Calculated properties

Formula  Space group  System  Functional  Mean outward shift of the defect site's first shell of neighbours [Å]  Largest shift of a host atom [Å]
Cs2PdH4  P42/mnm  neutral palladium vacancy, 28-site supercell  HSE06  -0.596  2.497
ZrPt6Al  P4/mmm  neutral Pt vacancy (next to 4 Al and 8 Pt), 32-atom cell  r2SCAN  -0.051  0.059
Y2HfN3  I4/mmm  neutral nitrogen vacancy (next to 4 Hf and 2 Y), 30-site supercell  r2SCAN  0.088  0.157
TaW3S5Se3  P3m1  neutral tungsten vacancy (site 1 of 3), 36-site supercell  r²SCAN+D3(BJ)  0.141  0.338
HgZnSeTe  R3m  neutral zinc antisite on the mercury site (next to 3 Se and 1 Te), 32-site supercell  r2SCAN  -0.157  0.184
BiSBr  P21/m  neutral S vacancy, 24-atom cell  r²SCAN+D3(BJ)  -0.185  0.341
Ca2Rh4Sn3Sb  P-4m2  neutral rhodium vacancy (site 3 of 3), 30-site supercell  r2SCAN  -0.102  0.152
Sr5Bi3O  Fmmm  neutral strontium antisite on the bismuth site (site 1 of 3), 36-site supercell  PBEsol  0.297  0.326